Simulation summary

## zinc-blende GaP [F-43m], Te on P's site next to interstitial H, charge +1, spin 1/2, about Cs symmetry, nucleus: P with 4 Ga at 2.36 to 2.37 Å, 2.36 Å from the atom with the most spin, mean of 2 alike
r2SCAN on HSE06 geometries results
remark: this charge is never the stable one; the isotropic part lacks core polarization
isotropic hfcc a(³¹P): 69.4 MHz
³¹P dipolar HFC A_dip (A∥ = A_iso + 2A_dip): 11.1 MHz